## Zr3TiV8N4 (I4mm)
r2SCAN meta-GGA results
density of states within about 0.4 eV of the Fermi level: 0.798 states/eV per atom
energy of mixing from TiV2N and ZrV2N in the P4/nmm structure: 21.24 meV/atom